[HSE06-D3(BJ)//r2SCAN+rVV10] (100) surface of HfF4, reaction Hf(SCH3)4* → Hf vacancy + Hf(SCH3)4(g) at a top Hf atom (originally bonded to 6 F), in-plane supercell area: 1.52 nm2 (remark: not checked against measurements; a state may be metastable): desorption energy of the etch product = 3.75 eV
[HSE06-D3(BJ)//r2SCAN+rVV10] bare rutile TiO2(110), ligand transfer O* + PCl3 → O-PCl2* + Cl*, which hands Cl to a top Ti atom (originally bonded to 5 O), 1.15 nm² cell (remark: not checked against measurements; its electronic state is in doubt; sensitive to the slab's thickness; the surface has already gained unpaired spins): adsorption energy before reaction (negative if bound) = -0.65 eV
[rev-vdW-DF2//r2SCAN+rVV10] β-Si3N4(10-10) with NH2 and NH coverages of 4.5 and 4.5 nm⁻², etch step (*N)SiF3 + HF(g) + H2O(g) → *NH + H2O(g) + SiF4(g) (HF breaking the last Si-N back bond, with H2O as the proton's relay; once the site has reacted with 2 HF; the site also has a dative bond to *NH2), lateral cell size: 1.32 nm² (remark: not checked against measurements): co-adsorption energy of both molecules before reaction (negative if bound) = -1.48 eV, reaction energy (from the separated reactants to the separated products) = -0.38 eV, reaction energy (from the separated reactants to the adsorbed products, before desorption) = -1.80 eV, desorption energy of both gaseous products = 1.43 eV
[rev-vdW-DF2//r2SCAN+rVV10] α-quartz SiO2(0001) with 9.7 F per nm², after replacing 2.8 O per nm² by 2 F each, reaction O(surface) + F2(g) → 2 F(surface) + 1/2 O2(g), in-plane supercell area: 1.44 nm2 (remark: not checked against measurements): mean reaction energy (from zero up to this coverage) = -3.71 eV